MS-B86bl run on NbV2 (space group Fd-3m), point defect W_Nb, 1 out of 8 finished: near-Fermi-level density of states (DOS, window half-width ≈ 0.4 eV) = 1.184 states/eV per atom
PBEsol+D3 run on Ag2AlF5, (010) film, about 14 Å thick (on the ordered crystal's own axes), with Cl for the outermost F finished: conduction band minimum below the vacuum level = 6.0 eV
r2SCAN run on Sr4Bi2O(100) slab (space group I4mm), d_slab = 9.9 Å finished: ionization potential = 2.7 eV
r2SCAN+SOC run on TiIn2(100) slab (space group Cmmm), d_slab = 8.5 Å (remark: doubtful: it includes the strain energy of another functional's geometry) finished: surface formation energy = 1.0 J/m²